First-principles data

We ran DFT-PBEsol on LaW2SiGeC in P4mm, #99 and found that its lowest optical phonon at the zone centre (negative if imaginary) is 116.4 cm⁻¹.
We ran DFT-PBEsol on Ag2HgGeSeTe3 in Ama2, #40 and found that its volume is 29.9 Å³/atom.